Computed values

Within r²SCAN+rVV10, C11H11ClN2O (P21) is found to have a valence-band separation E_v1 − E_v2 of 0.01 eV.

Within DFT-r2SCAN, MgH₂P₂O₇ (#15) is found to have a valence-band separation E_v1 − E_v2 of 0.00 eV.

Within r²SCAN+rVV10, C₁₈H₁₄N₂O₄S (#2) is found to have a valence-band separation E_v1 − E_v2 of 0.02 eV.

Within DFT-r2SCAN, α-quartz SiO2 (P3221) is found to have a valence-band separation E_v1 − E_v2 of 0.05 eV.